Computed values

Compound	Case	Theory	Remark	A_iso(¹¹⁵In) [MHz]	¹¹⁵In dipolar hyperfine coupling T (A∥ = A_iso + 2T) [MHz]
c-In2O3	gallium-magnesium pair (Ga_{In}–Mg_{In}), charge 0, spin 1/2, on the In site with 6 O at a mean 2.18 Å and the In site with 6 O at a mean 2.19 Å, about C1 symmetry, nucleus: In with 6 O at 2.13 to 2.29 Å, 4.7 Å from the atom with the most spin	r²SCAN on HSE06 geometries	a lower, rearranged state exists; the isotropic part lacks core polarization	-86.0	3.41